Compound & Symmetry & System & Theory & Remark & ¹⁷⁷Hf Fermi contact hyperfine interaction [MHz] & ¹⁷⁷Hf anisotropic hyperfine parameter b (A∥ = a + 2b) [MHz] \\
\hline
monoclinic HfO2 & P21/c & Sc on Hf's site next to W on Hf's site, charge -1, spin 1, about C1 symmetry, nucleus: Hf with 7 O at 2.04 to 2.24 Å, 3.41 Å from the atom with the most spin & r2SCAN on HSE06 geometries & hardly checked against measurements for such a metal; the isotropic part lacks core polarization & 5.52 & 0.18 \\